First-principles data

formula & space group & case & method & remark & result \\
\hline
clean AlN(11-20) & - & reaction C3H8(g) → CH(CH3)2* + H* (dissociative adsorption; CH(CH3)2 goes to the Al atom and H to the N atom) at two bonded surface atoms (bare Al and bare N), 1.07 nm² cell & HSE06-D3(BJ)//r²SCAN+rVV10 & its k-points omit Γ, so the gap may be too wide & computed thin-slab E$_g$ including surface states prior to reaction 4.75 eV; highest occupied level of the slab relative to the vacuum level before the reaction -6.55 eV; slab LUMO energy relative to vacuum before the reaction step -1.80 eV; computed thin-slab band gap with surface states for the activated complex 4.30 eV; computed energy gap of the thin slab including surface states with the products bound to the surface 3.93 eV \\
initially bare monoclinic HfO2(-111), then modified (O replaced by 2 Br: 3.1 per nm²) & - & recoil ejection of Hf from the surface, kick along the outward normal to the Hf atom, which has 5 Hf-O and 2 Hf-Br bonds to the surface and lies 2.43 Å below the highest atom, 1.31 nm² cell at 0 K, one trajectory after a recoil of 18.24 eV, the departing fragment being the kicked atoms with any ligands that hung on them, less any that have broken away & r²SCAN molecular dynamics & may be off, as the trajectory didn't conserve energy well & E$_⊥$ of the departing fragment at 13.35 fs 16.03 eV; E$_⊥$ of the departing fragment at 24.68 fs 12.34 eV; E$_⊥$ of the departing fragment at 40.73 fs 8.04 eV; E$_⊥$ of the departing fragment at 58.73 fs 5.01 eV; E$_⊥$ of the departing fragment at 85.73 fs 2.35 eV; E$_⊥$ of the departing fragment at 121.73 fs 1.19 eV \\
InMe3 adsorbed on bare Ge(111), with adatoms and rest atoms (2×2) & - & non-dissociative adsorption, θ = 0.60 nm⁻² & r²SCAN+rVV10 & at best metastable, as a reacted form is lower in r2SCAN+rVV10 & shortest In-Ge bond length between adsorbate and surface 2.81 Å; largest change in indium-carbon bond length on adsorption 0.029 Å \\
reaction Ru(C6H6)(tmm)(g) + 4 CH3CH(CH3)OH(g) → Ru(s) + 4 CH3C(CH2)OH(g) + 5 C2H4(g) & - & tmm: trimethylenemethane & RPBE//rev-vdW-DF2 & this method missed its lab check, putting depositions too far uphill & ΔE$_{elec}$ of reaction 3.25 eV; ΔG$_{rxn}$ (200 °C, each gas at 1 bar) -0.54 eV; ΔG$_{rxn}$ (300 °C, each gas at 1 bar) -1.24 eV; ΔG$_{rxn}$ (400 °C, each gas at 1 bar) -1.93 eV \\
Li+B co-substituted ZnO in the zinc blende structure (cation site fractions: Li 8.33%, B 8.33%) & - & stress-free, Zn$_{40}$Li$_4$B$_4$O$_{48}$ SQS supercell, one configuration & r²SCAN+rVV10 & - & average volume per cation 22.04 Å³ \\
HZO & Pc, #7 & substitutional N impurity at the O site neighboring a substitutional Sr impurity at the Hf site (N$_{\mathrm{O}}$–Sr$_{\mathrm{Hf}}$), polar orthorhombic phase, Hf and Zr in alternate (001) planes, charge -1, on the O site with 2 Hf at 2.12 to 2.24 Å and 2 Zr at 2.15 to 2.26 Å, atom: Sr with 7 O at 2.30 to 2.87 Å and 1 N at 2.53 Å, part of the defect & PBEsol ΔSCF on r²SCAN geometries & such values missed their lab check, which had only other elements & Sr 3d core-level shift with respect to Sr_Hf in the -2 charge state 0.58 eV \\
amorphous In-Ga-Zn oxide (In:Ga:Zn = 2:3:1) & - & O atom (bonded to 1 In and 2 Ga; 3.06 Å from the defect) at an O vacancy (charge +2; the missing O was bonded to 2 Ga and 1 Zn; nearest metals Ga at 2.0 Å, Zn at 2.1 Å, Zn at 2.7 Å, Ga at 3.2 Å and Ga at 3.2 Å) & r2SCAN & not checked against measurements; a learned potential made the glass; includes a lasting rearrangement of the glass; without the cell's charged background, about 0.2 eV higher per unit of positive charge; with the core hole its sign may differ & initial-state O 1s core-level binding energy shift relative to the O average in the defect-free film 0.43 eV; O 1s BE shift (initial state only, same atom, defective minus pristine) 0.37 eV \\
amorphous InGaZnO$_4$ slab bearing 6.9 OH per square nanometer of surface & - & band of the bend of OH bonded to Ga and W (mixed with the W-F stretch of F bonded to W; the lower in wavenumber of 2 such; one mode per cell) at the reacting site after the step O-H* + WF6 → O-WF5* + HF, 1.2 nm² supercell & PBEsol & such values missed their lab check in r2SCAN+rVV10; one small patch, and a learned potential made the glass; the product may have lower forms & harmonic vibrational wavenumber ν̃ 677 cm^-1 \\
amorphous In-Ga oxide (In:Ga = 1:2) & - & O atom (of a hydroxyl; neighbours In at 2.22 Å (which has 6 O), In at 2.24 Å (7 O), In at 2.35 Å (6 O); H at 0.984 Å; 0.98 Å from the defect) at interstitial H (charge +1; as a hydroxyl; nearest metals Ga at 2.4 Å, In at 2.6 Å, In at 2.7 Å, In at 2.9 Å and Ga at 3.1 Å) & r²SCAN with a full core hole & such values missed their lab check; a learned potential made the glass & E$_{onset}$(with defect) − E$_{onset}$(without defect) for the same atom's O K-edge absorption 1.64 eV; O K-edge XAS centroid shift vs. the same atom in the defect-free structure 0.91 eV \\
monoclinic zirconia & P2$_1$/c, #14 & substitutional La impurity at the Zr site neighboring a substitutional N impurity at the O site (La$_{\mathrm{Zr}}$–N$_{\mathrm{O}}$), charge +3, spin 1/2, on the O site with 3 Zr at a mean 2.09 Å, about C1 symmetry, nucleus: Zr with 7 O at 2.04 to 2.44 Å, 3.41 Å from the atom with the most spin & HSE06 & the isotropic part is numerically unsure by about 3 MHz; the isotropic part lacks core polarization & isotropic hyperfine parameter a for zirconium-91 -7.06 MHz \\
TaN & P-62m & Mo migration by the interstitial mechanism & optB86b-vdW on r²SCAN geometries & not checked against measurements; a lower path may be missing & activation energy for migration within the (001) plane 1.92 eV; upper-bound activation energy for migration in three dimensions 2.19 eV \\
surface SiH$_3$N(CH$_3$)$_2$ splitting into N(CH$_3$)$_2$ and SiH$_3$, all adsorbed, on Ru/Si-terminated CsCl-type RuSi(110) precovered with 14.4 Si per nm² & - & 0.97 nm² surface supercell & optB88-vdW//rev-vdW-DF2 & not checked against measurements; the surface itself rearranges & surface reaction energy ΔE, each adsorbate in its own cell -0.37 eV \\
(101)-twinned MnP-type NiSi with Si replaced by Ti at the twin boundary & - & boundary loaded with 0.99 solute atoms per nm² & PBEsol & not checked against measurements; a lower structure may exist & ΔE$_{seg}$, most stable site, referenced to the like site in bulk NiSi (negative for binding) -0.96 eV \\
cubic rhodium aluminide & Pm$\bar{3}$m, #221 & vacancy-mediated migration of Ca, substitutional on the Rh site, paired with V_Rh & PBEsol on r²SCAN geometries & not checked against measurements; an upper bound; activation energies built on it missed their lab check & migration barrier in all three dimensions 3.60 eV; peak energy of the highest impurity–vacancy exchange step, measured from the most strongly bound impurity–vacancy pair 1.90 eV \\
Si(100)-2×1 fully covered by Cl-Si-Si-Cl dimers & - & one impact of a neutral 25 eV F atom, impinging along the normal, aimed 0.1 Å from the highest Si, with the line 0.75 Å from an Cl atom 1.9 Å over the top and 0.10 Å from an Si atom in the top level, surface at 0 K, at maximum projectile force & PBEsol on r²SCAN geometries & not checked against measurements; one trajectory, not a mean & potential energy referenced to the undisturbed surface and a distant projectile 8.55 eV \\
a parallel bilayer of CdI2-type ZnBr2 on PtSe2 sliding from AbC AbC to AbC BcA stacking & - & sites lettered from the bottom, anions in capitals, strained to a common lattice & rev-vdW-DF2 & not checked against measurements; sensitive to the choice of valence shells & interlayer binding energy (in AbC BcA stacking) 15.65 meV/Å²; barrier to interlayer sliding from the AbC BcA stacking order 14.85 meV per unit cell; sliding barrier per area (out of AbC BcA stacking) 1.236 meV/Å²; interlayer sliding barrier out of the AbC AbC stacking 13.87 meV per unit cell; peak interlayer shear stress (out of AbC BcA stacking) 280 MPa \\